DFT results

We ran linear response in r2SCAN on Nb2Te [P4/nmm] and found that its electron-phonon mass enhancement parameter λ at the r2SCAN level is 1.07.

We ran linear response in r2SCAN on antiperovskite La3AlN [Pm-3m] and found that its electron-phonon mass enhancement parameter λ at the r2SCAN level is 0.37.